r2SCAN with HSE06 band edges run on ZrW2 on 4H-SiC(0001) (remark: this method failed its lab check) finished: electron barrier = 1.13 eV, hole barrier = 2.00 eV